First-principles data

CaVF5 in C2/c, element: V by r2SCAN+U+V (U and V by linear response) → maximum local magnetic moment (r2SCAN+U+V) 1.51 μ_B
rhombohedral NiF3 in R-3, element: Ni by r2SCAN+U+V (U and V by linear response) → maximum local magnetic moment (r2SCAN+U+V) 1.76 μ_B
tetragonal Fe2CoO2F4 in P42/mnm, element: Co by r2SCAN+U+V (U and V by linear response) → maximum local magnetic moment (r2SCAN+U+V) 3.96 μ_B
trigonal MnNiI2 in P3m1, element: Mn by r2SCAN+U+V (U and V by linear response) → maximum local magnetic moment (r2SCAN+U+V) 4.37 μ_B
hexagonal MnCsI3 in P63/mmc by r2SCAN+U+V (U and V by linear response) → maximum local magnetic moment (r2SCAN+U+V) 4.69 μ_B
orthorhombic FeRbF3 in Cmmm, element: Fe by r2SCAN+U+V (U and V by linear response) → maximum local magnetic moment (r2SCAN+U+V) 3.50 μ_B
cubic Co2KF6 in F-43m, element: Co by r2SCAN+U+V (U and V by linear response) → maximum local magnetic moment (r2SCAN+U+V) 3.17 μ_B